Simulation summary

PET-OMat-S+D3(BJ) (machine-learned potential) run on RbCuTe in No. 194 finished: bulk elastic modulus = 32 GPa